According to MACE-MPA-0 (machine-learned potential), ordered Cd0.4Hg0.6Se0.2Te0.8 [#44] (remark: without LO-TO splitting) has a top optical phonon of 154 cm-1. According to MACE-MPA-0 (machine-learned potential), Co2Ni2Cu [#71] has an energy of formation of 0.03 eV/atom.